{"formula": "Sc2CoRh3Sn2 intermetallic", "sg": "#69", "case": "+3% strain along the [100] axis, no transverse cell relaxation", "xc": "PET-OMat-S (machine-learned potential)", "energy relative to the unstrained cell [meV/atom]": 8.870, "uniaxial stress, positive in tension [GPa]": 5.582}
{"formula": "Mo16AgAu", "sg": "C2/m", "case": "-0.8% uniaxial strain along [100]", "xc": "EAM (force field)", "energy relative to the unstrained cell [meV/atom]": 0.897, "uniaxial stress, positive in tension [GPa]": -2.263}
{"formula": "PtIn2GeO6", "sg": "#146", "case": "+3.6% strain along the [0001] axis, no transverse cell relaxation", "xc": "r2SCAN", "energy relative to the unstrained cell [meV/atom]": 9.701, "uniaxial stress, positive in tension [GPa]": 7.224}
{"formula": "indium gallium sulfide InGaS3", "sg": "#36", "case": "-1.2% (010) biaxial strain", "xc": "SevenNet-l3i5+D3(BJ) (machine-learned potential)", "energy relative to the unstrained cell [meV/atom]": 2.398, "mean in-plane stress, positive in tension [GPa]": -1.460}